Simulation summary

| compound | system | method | remark | result |
|---|---|---|---|---|
| amorphous GaZnO_x (Ga/Zn = 1/5) | O atom (bonded to 1 Ga and 2 Zn at 1.81 to 2.01 Å), defect-free, quenched sample 2 | HSE06 on r²SCAN geometries | such values missed their lab check; a learned potential made the glass | ¹⁷O quadrupolar coupling constant C_Q 4.76 MHz |
| amorphous InGaZnO4 of low density (5.53 g/cm³) | O atom (bonded to 2 Ga and 1 Zn at 1.83 to 1.93 Å), defect-free, quenched sample 1 | r²SCAN with semicore states | such values missed their lab check; a learned potential made the glass | ¹⁷O quadrupolar coupling constant C_Q 5.57 MHz |
| amorphous SiO2 with 4.1 OH per nm² | band of the bend of CH bonded to two C and Hf (mixed with the C-C stretch of CH bonded to two C and Hf; the 3rd highest in wavenumber of 6 such; 2 modes per cell) at the reacting site after the step O-H* + O-Hf(C5H5)(NMe2)2* → (O)2Hf(C5H5)(NMe2)* + HNMe2 (earlier: HfCp(NMe2)3 binds at O-H and loses NMe2 as HNMe2), 1.5 nm² cell | r²SCAN+rVV10 | such values missed their lab check in r2SCAN+rVV10; one small patch, and a learned potential made the glass; the product may have lower forms | harmonic wave number of the lowest-energy mode in the band 1081 cm^-1; harmonic wavenumber of the highest mode in the band 1088 cm^-1 |
| MgCp2 adsorbed on Si(111), with one CH3 on each top Si atom | coverage 0.87 per nm², intact | r²SCAN+rVV10 | - | net Bader charge of the adsorbate -0.01 e; adsorbate-induced shift of the vacuum level -0.02 eV |
| bare RuAl(110) | Cl atom (in Cl3MoO; bonded to Mo, and to Ru of the surface) of reacted MoOCl4 (split into Cl3MoO (on Al and Ru) and Cl (on Al and Ru)), coverage 1.00 per nm² | PBEsol ΔSCF on r²SCAN+rVV10 geometries | not checked against measurements; other products may be lower | Cl 2p3/2 BE shift (after adding the work function of the surface without adsorbates, reference: Cl attached to Mo in MoOCl$_{4}$ vapor) -2.09 eV |
| gas-phase reaction Ni(MeCp)2 → Ni(MeCp) + MeCp | - | a collision-limit estimate on ωB97M(2)//PBE0-D3(BJ) | not checked against measurements | log₁₀ of the upper-bound high-pressure-limit rate coefficient in s⁻¹ at 200 °C -20.5; log₁₀ of the upper-bound high-pressure-limit rate coefficient in s⁻¹ at 300 °C -13.4; log₁₀ of the upper-bound high-pressure-limit rate coefficient in s⁻¹ at 400 °C -8.4 |
| HfO$_{2}$ in the tetragonal P42/nmc structure with Sr replacing 3.12% of the cations, charge-balanced by vacancies on 1.56% of the O sites | clamped to the polar phase's (111) plane at +2% biaxial strain, in its own lowest orientation, one quasi-random Hf31SrO63 cell | LDA | the same calculation in r2SCAN+rVV10 missed its lab check; the tetragonal cell is distorted, and is tetragonal only on average | tr(ε^S)/3 (static, relative) 27.5; clamped out-of-plane static dielectric constant, with the fourfold axis tilted about 55° from the normal 24.9; lowest principal low-frequency permittivity at constant strain, electronic plus ionic 20.6; intermediate principal static dielectric constant at constant strain 26.8; largest principal static dielectric constant at fixed strain 35.3 |
| W(110), with half a layer of O in threefold hollows (2×1) | recoil ejection of O from the surface, kick along the outward normal to the O atom, which has 3 O-W bonds to the surface and is outermost, 1.13 nm² cell at 0 K | r²SCAN molecular dynamics | this method missed its lab check on differences between elements' cohesive energies; from the kinematics of one elastic head-on hit from behind, so not a sputtering threshold | E$_{min}$ for He ions to deliver the threshold recoil 11.8 eV; E$_{min}$ for Ne ions to deliver the threshold recoil 7.67 eV; E$_{min}$ for Ar ions to deliver the threshold recoil 9.26 eV; E$_{min}$ for Kr ions to deliver the threshold recoil 14.0 eV; E$_{min}$ for Xe ions to deliver the threshold recoil 19.5 eV; min. e-beam energy for threshold recoil 52.5 keV |
| reactant complex for gas-phase abstraction from ZrCl$_{4}$ by SiCl$_{3}$ to give ZrCl$_{3}$ and SiCl$_{4}$ | doublet | ωB97X-D3(BJ) | - | Zr–Cl distance (bond broken in the reaction) 2.33 Å; Mayer bond order for the zirconium–chlorine bond that undergoes cleavage in the reaction 1.09; distance between the Si and Cl atoms that become bonded in the reaction 3.32 Å; Mayer bond index of the Si-Cl bond that the reaction creates 0.04 |
| the gas-phase dissociative electron attachment e⁻ + CoI(CO) → Co(CO)⁻ + I | - | B2GP-PLYP-D3(BJ)//ωB97X-D3(BJ) | not checked against measurements | thermochemical threshold at 0 K 2.93 eV |
| t-ZrO$_{2}$ (101) slab in vacuum (P42/nmc, 6 cation layers) | indexed on a 3.6 × 3.6 × 5.2 Å cell, bare, doped with 2 Gd for Zr and 1 O vacancy per 45 Å² cell, dopants in the second cation layer | one-shot HSE06 on r²SCAN+rVV10 orbitals and geometries | not checked against measurements; the k-mesh can miss a band edge; 4f levels left out | ionisation energy at the face closer to the dopants 6.81 eV; ionization energy I of the face farther from the dopants 7.88 eV; electron affinity χ on the dopant side 1.51 eV; electron affinity (E$_{vac}$ − E$_{C}$), far face 2.59 eV; calculated energy gap (counting any surface states) 5.30 eV |
| dissociation of adsorbed SiH$_{2}$Cl$_{2}$ into adsorbed SiHCl$_{2}$ and H on the Si-terminated (111) surface of C54-phase TiSi$_{2}$ with 8.8 preadsorbed Si atoms per nm² | 1.36 nm² cell | harmonic transition-state theory on RPBE//rev-vdW-DF2 | - | 300 °C reverse rate constant per site at unit coverages, log10(k/s⁻¹) -0.2; log10 of the reactive sticking coefficient at 300 °C -14.6 |